Simulation summary

Q: What does HSE06-D3(BJ)//r²SCAN+rVV10 with a ωB97M-V cluster correction give for the reaction Si-H* + TiBr4 → Si-Br* + TiHBr3 on H-passivated Si(100)-2×1 with each dimer atom bonded to one H (1.18 nm² cell) (remark: not checked against measurements)?
A: The E(adsorbed products) − E(separated reactants) is 0.12 eV, the reaction energy from the separated reactants to the separated products is 0.66 eV and the energy of desorption of the volatile product is 0.54 eV.

Task: estimate the r²SCAN+rVV10//rev-vdW-DF2 result for the reaction cyclo[C(C(C)(CH3))CHCC(CH2)CHCH]* → cyclo[C(C(C)(CH3))CCC(CH2)CHCH]* + H* on Ru(0001) (remark: not checked against measurements).
Answer: ΔE_rxn (species adsorbed separately) 0.34 eV

Task: estimate the HSE06-D3(BJ)//r²SCAN+rVV10 result for the reaction MoOF4 → MoOF3* + F* on hydroxylated monoclinic ZrO2(-111), with 4.5 bridging OH per nm² (1.33 nm² cell) (remark: not checked against measurements).
Answer: E(adsorbed products) − E(separated reactants) -1.81 eV

Q: What does RPBE//rev-vdW-DF2 give for the reaction NbH(Cp)* → NbH* + (Cp)* on Si-terminated NbSi2(10-12) (remark: this method puts whole depositions too far uphill; the surface itself rearranges)?
A: The ΔE_rxn (species adsorbed separately) is 2.40 eV.

Task: estimate the RPBE//rev-vdW-DF2 result for the reaction Ni(EtCp)2* → Ni(cyclo[C(CHCH3)CHCHCHCH])(EtCp)* + H* on Ni(111) (remark: this method puts whole depositions too far uphill).
Answer: ΔE_rxn (species adsorbed separately) -0.08 eV

Q: What does rev-vdW-DF2 give for the reaction Sc(CH3)Br2* → ScBr2* + CH3* on Al/Sc-terminated Al3Sc(111) (remark: this method puts whole depositions too far uphill)?
A: The ΔE_rxn (species adsorbed separately) is 0.13 eV.

Task: estimate the r²SCAN+rVV10 result for the reaction Hf-O + NH3 → Hf-NH2 + H-O of one molecule with one Hf-O bond in amorphous-phase HfSiO4 (at one 2.07 Å bond picked as typical, with the attacked Hf bonded to 6 O, and the leaving O to 1 Si and 2 Hf at angles of 100° and 141° to the bond) (remark: this method missed its lab check on reaction energies; a learned potential made the glass; other bonds change too; the search is unsure in glasses with a metal; the attacked bond doesn't fully break).
Answer: reaction energy relative to the gas-phase molecule and the pristine glass (negative = exothermic) 0.52 eV

Task: estimate the optB88-vdW//rev-vdW-DF2 result for CHC(CH)NCH* → CHCCH* + HCN* on Si-terminated CoSi2(111) (remark: not checked against measurements).
Answer: ΔE_rxn (species adsorbed separately) 0.18 eV

Task: estimate the PBE0-D3(BJ) on r²SCAN+rVV10 geometries result for the reaction As-As + H2O → As-OH + H-As of one molecule with one As-As bond in amorphous-phase As2Se3 (at one 2.48 Å bond picked as typical, with the attacked As bonded to 2 Se and 1 As, and the leaving As to 2 Se and 1 As at angles of 87° and 88° to the bond) (remark: the same calculation in r2SCAN+rVV10 missed its lab check on reaction energies; a learned potential made the glass).
Answer: reaction energy relative to the gas-phase molecule and the pristine glass (negative = exothermic) 0.97 eV

Task: estimate the rev-vdW-DF2//r²SCAN+rVV10 result for the reaction [C2H3O2]* + Mo(NtBu)2(NMe2)2 → NMe2* + [C2H3O2]Mo(NtBu)2(NMe2) (Mo(NtBu)2(NMe2)2 = bis(tert-butylimido)bis(dimethylamido)molybdenum) at a full inhibitor layer of acetic acid (bound by AcOH + NH2* → C2H3O2* + NH3; 4.3 per nm²) on a-Si3N4 with 4.3 NH2/nm² and 4.3 NH/nm² (1.16 nm² cell) (remark: not checked against measurements; its edge-sharing tetrahedra may be unusually reactive; one patch of a glass that a learned potential made; other bonds change too; the slab has a lower form).
Answer: E(adsorbed products) − E(separated reactants) 0.50 eV and reaction energy from the separated reactants to the separated products 1.25 eV

Task: estimate the optB88-vdW//rev-vdW-DF2 result for the reaction CO* → C* + O* on Mo(110) precovered with 12.5 CO per nm² (1.12 nm² cell) (remark: not checked against measurements).
Answer: ΔE_rxn (species adsorbed separately) -0.53 eV

Q: What does rev-vdW-DF2//r²SCAN+rVV10 give for the reaction [C11H19O2]* + HfCl4 → Cl* + [C11H19O2]HfCl3* at a full inhibitor layer of 2,2,6,6-tetramethyl-3,5-heptanedione (enol) (bound by Hthd → C11H19O2* + ½ H2; 1.3 per nm²) on clean W(110) surface (1.48 nm² cell) (remark: not checked against measurements)?
A: The E(adsorbed products) − E(separated reactants) is 0.39 eV.

Q: What does RPBE//rev-vdW-DF2 give for WOCl4* → WOCl3* + Cl* on the Si-terminated tetragonal WSi2(112) surface (remark: this method puts whole depositions too far uphill; the surface itself rearranges)?
A: The ΔE_rxn (species adsorbed separately) is -1.05 eV.

Task: estimate the RPBE//rev-vdW-DF2 result for C2H6* → 2 CH3* on N/Ti-terminated TiN(100) (remark: not checked against measurements).
Answer: ΔE_rxn (species adsorbed separately) 0.83 eV

Task: estimate the r²SCAN+rVV10 result for the reaction [C2H3O2]* + HfCl4 → Cl* + [C2H3O2]HfCl3* at a full inhibitor layer of acetic acid (bound by AcOH + OH* → C2H3O2* + H2O; 5.6 per nm²), less one molecule per cell, on Cu2O(100) with 5.6 bridging OH per nm² (a model of copper's native oxide) (1.43 nm² cell) (remark: not checked against measurements).
Answer: E(adsorbed products) − E(separated reactants) -1.47 eV

Q: What does optB88-vdW//rev-vdW-DF2 give for the β-Mo2N(001) surface reaction Mo(NH)I4(ad) + H(ad) → Mo(NH)I3(ad) + HI(ad) (Mo/N termination) (remark: this method puts whole depositions too far uphill; a pose with a barely broken bond is lower; close to its periodic image, so may depend on the cell's size; the program warned about an electronic state)?
A: The ΔE_rxn (species adsorbed separately) is 1.04 eV.